With PET-OMAD-S (machine-learned potential), we obtain for TaNb4C5 (R-3m) (+3% biaxial strain in the (0001) plane) a volume of 11.3 Å³/atom.